Simulation summary

H-terminated Si(100)-(2×1) (one H per dimer atom), etch step (*Si)2(*SiH)Si• + COF2(g) → (*Si)2(*SiH)SiF + COF(g) (the dangling bond taking F from COF2), 1.18 nm² slab model by RPBE//r²SCAN+rVV10 (remark: r2SCAN+rVV10 missed its lab check on barriers; semilocal DFT tends to lower or remove radicals' barriers) => intrinsic activation barrier (referenced to the adsorbed reactants) 0.99 eV, TS energy relative to isolated reactants 1.15 eV, reverse barrier from the adsorbed products 1.45 eV, overall energy barrier (largest increase from any state to a subsequent one, including desorption) 1.15 eV
α-cristobalite SiO2(101) with 4.9 single silanols per nm², reaction O-SiH2(NHtBu)* + HCOOH → O-SiH2(O2CH)* + tBuNH2 (co-reactant's ligand exchange; following O-H* + SiH2(NHtBu)2 → O-SiH2(NHtBu)* + tBuNH2; the grafted Si is bonded to one O of the surface), 1.63 nm² cell by HSE06-D3(BJ)//r²SCAN+rVV10 with a CCSD(T) cluster correction (remark: r2SCAN+rVV10 missed its lab check on barriers; a barrierless path may exist; a higher saddle may lie on the way; a lower path may exist; the saddle covers only a later part of the step) => transition-state energy above the adsorbed reactants 0.41 eV, TS energy relative to isolated reactants -0.32 eV, overall energy barrier including desorption (largest rise from any state to a subsequent one) 0.69 eV
Si0.5Ge0.5(100)-(2×1), with one H on each dimer atom, etch step (*Ge)(*Si)Ge(OH)2 + H2O(g) + H2O(g) → (*Ge)Ge(OH)3 + *SiH + H2O(g) (H2O breaking the Ge-Si back bond, with a second H2O as the proton's relay; once the site has reacted with 1 H2O), at the Ge that starts bonded to O at 1.79, O at 1.80, Si at 2.40 and Ge at 2.44 Å, whose 2.40 Å bond breaks, 1.22 nm² cell by RPBE//r²SCAN+rVV10 (remark: r2SCAN+rVV10 missed its lab check on barriers; a lower path may exist; one random arrangement of the alloy) => intrinsic activation barrier (referenced to the adsorbed reactants) 2.45 eV, TS energy relative to isolated reactants 2.01 eV, reverse barrier from the adsorbed products 1.45 eV
(111) surface of germanium with every outermost atom terminated by a single hydrogen atom, etch step (*Ge)2GeF2 + HCl(g) → (*Ge)GeClF2 + *GeH (HCl breaking the Ge-Ge back bond; once the site has reacted with 1 HF), 1.25 nm² slab model by HSE06-D3(BJ)//r²SCAN+rVV10 with a ωB97M-V cluster correction (remark: r2SCAN+rVV10 missed its lab check on barriers) => intrinsic activation barrier (referenced to the adsorbed reactants) 2.04 eV, TS energy relative to isolated reactants 1.75 eV, ΔE‡_rev 1.98 eV
amorphous InGaZnO4 with 6.9 OH per nm², reaction O-H* + InCl3 → O-InCl2* + HCl (first ligand exchange), 1.16 nm² cell by rev-vdW-DF2//r²SCAN+rVV10 (remark: r2SCAN+rVV10 missed its lab check on barriers; a lower path may exist; a more strongly bound state lies off this path; one patch of a glass that a learned potential made; the gas binds more strongly elsewhere, from where a barrier would be higher) => transition-state energy above the adsorbed reactants 1.25 eV, overall energy barrier including desorption (largest rise from any state to a subsequent one) 1.52 eV
(0001)-oriented β-Si<sub>3</sub>N<sub>4</sub> capped with F and NH at respective areal densities of 6.0 and 6.0 per nm², etch step (*N)2SiF2 + COF2(g) → (*N)SiF3 + *N(COF) (COF2 breaking the Si-N back bond; once the site has reacted with 1 HF; the site also has a dative bond to *NH2), 1.50 nm² slab model by rev-vdW-DF2//r²SCAN+rVV10 (remark: r2SCAN+rVV10 missed its lab check on barriers) => intrinsic activation barrier (referenced to the adsorbed reactants) 1.31 eV, TS energy relative to isolated reactants 1.09 eV, ΔE‡_rev 0.75 eV, effective barrier (largest energy rise from an earlier to a later state along the pathway) 1.31 eV
InP (110) surface, no adsorbates, etch step *InF + HF(g) → *InF-F + H (on 1 P), where F is shared with In (HF splitting its H-F bond; once the site has reacted with 1 HF), A = 1.47 nm² per surface cell by RPBE//r²SCAN+rVV10 (remark: not checked against measurements; a barrierless path may exist; a higher saddle may lie on the way; a lower path may exist) => ΔE‡ relative to the adsorbed state 0.60 eV, transition state energy with respect to the separated reactants -0.07 eV, reverse activation energy from an intermediate 0.42 eV
clean monoclinic ZrO<sub>2</sub>(001) surface, etch step *OH + *OH → *O + H2O(g) (H2O forming from OH and a neighbouring OH; once the site has reacted with 2 HCl), 1.07 nm² slab model by RPBE//r²SCAN+rVV10 (remark: not checked against measurements; the initial surface may have a lower form; the surface is metastable, as it has a lower form) => forward barrier height ΔE‡ 1.11 eV, overall energy barrier (largest increase from any state to a subsequent one, including desorption) 1.11 eV